Crystal	Symmetry	Case	Theory	Remark	Defect formation energy at the valence band maximum (q = +2) [eV]	Defect formation energy at the valence band maximum (q = +1) [eV]	Defect formation energy at the valence band maximum (q = 0) [eV]	Defect formation energy at the valence band maximum (q = -2) [eV]
Na2Ge3P3	C2/m	Ge vacancy, site 4i at 0.33 0 0.24, in the growth that favours it most	r2SCAN with HSE06 band edges	further charges may be stable	1.48	1.40	1.45	4.90